Calculated properties

When gaseous PdCp(OH) (name: (cyclopentadienyl)(hydroxo)palladium) is calculated with ωB97M-V//ωB97X-D3(BJ) (remark: a ground state's spin is unsure), the multiplicity of the electronic ground state is 3. We ran ωB97M-V//ωB97X-D3(BJ) on gaseous BEtCl⁻ (anion of: chloro(ethyl)boron) and found that its multiplicity of the electronic ground state is 1. We ran ωB97M-V//PBE0-D3(BJ) on gaseous Sn(iPrCp)2 and found that its ground-state spin multiplicity (2S+1) is 1. When gaseous MoCp(CO)(NO)⁺ (cation of: carbonyl(cyclopentadienyl)(nitrosyl)molybdenum) is calculated with ωB97M-V//ωB97X-D3(BJ), the multiplicity of the electronic ground state is 2. We ran ωB97M-V//ωB97X-D3(BJ) on gaseous MoO2H⁺ (rearranged, cation of: hydridodioxomolybdenum) and found that its multiplicity of the electronic ground state is 3. When gaseous ReBr4⁺ (cation of: rhenium tetrabromide) is calculated with ωB97M-V//ωB97X-D3(BJ), the multiplicity of the electronic ground state is 3. When gaseous Si(NH2)(OMe) (name: amido(methoxo)silicon) is calculated with ωB97M-V//ωB97X-D3(BJ), the multiplicity of the electronic ground state is 1. We ran ωB97M-V//ωB97X-D3(BJ) on gaseous IrH(CO)3 (name: tricarbonylhydridoiridium) and found that its multiplicity of the electronic ground state is 1. We ran ωB97M-V//PBE0-D3(BJ) on gaseous GeEt2 and found that its ground-state spin multiplicity (2S+1) is 1. We ran ωB97M-V//ωB97X-D3(BJ) on gaseous WCl3(NH2)⁻ (anion of: amidotrichlorotungsten) and found that its multiplicity of the electronic ground state is 4. We ran ωB97M-V//ωB97X-D3(BJ) on gaseous InMe(hfac)⁺ (cation of: (hexafluoroacetylacetonato)(methyl)indium) and found that its multiplicity of the electronic ground state is 1. When gaseous SbMe⁺ (cation of: methylantimony) is calculated with ωB97M-V//ωB97X-D3(BJ), the multiplicity of the electronic ground state is 2.